A (11-20)-oriented surface of indium aluminum nitride (InAlN2) [#156] (9.9 Å film) was studied in GGA-PBEsol, where its surface energy σ equals 1.47 J m⁻².
Within CHGNet 0.3.0+D3(BJ) (machine-learned potential), a (010)-oriented surface of GeSnO4 [#65] (6.6 Å film) is found to have a surface energy σ of 1.06 J m⁻².
The (001) surface of ZrSi2 [Fddd] (8.9 Å film) was studied in GGA-PBE (remark: doubtful: it includes the strain energy of another functional's geometry), where its surface energy σ equals 1.68 J m⁻².
A (11-20)-oriented surface of TaCu intermetallic [#187] (5.6 Å film) was studied in PET-MAD-S 1.6 (machine-learned potential), where its surface energy σ equals 1.99 J m⁻².